{"compound": "bare Si0.5Ge0.5(100), with buckled dimers (p(2×2)) versus amorphous SiO2 with 4.1 OH per nm²", "system": "initial uptake of methylsilane with no inhibitor, precursor at 10 Pa", "method": "transition-state theory on rev-vdW-DF2//r²SCAN+rVV10 (no better than guessing on published processes)", "remark": "this method missed its lab check on sticking probabilities; first steps on ideal surfaces, not a film's selectivity; one patch of a glass that a learned potential made; the limits are for a further step that takes 1 s or no time; the slab has a lower form; this approach missed its lab check on selectivity", "low end of the range for log10 of the rate of uptake on bare SiGe normalised to that on SiO2 at 400 °C": 6.9, "low end of the range for log10 of the rate of uptake on bare SiGe normalised to that on SiO2 at 500 °C": 4.5, "low end of the range for log10 of the rate of uptake on bare SiGe normalised to that on SiO2 at 600 °C": 2.6, "upper bound on log₁₀[r_uptake(bare SiGe)/r_uptake(SiO2)] at T = 400 °C": 8.2, "upper bound on log₁₀[r_uptake(bare SiGe)/r_uptake(SiO2)] at T = 500 °C": 7.3, "upper bound on log₁₀[r_uptake(bare SiGe)/r_uptake(SiO2)] at T = 600 °C": 6.6}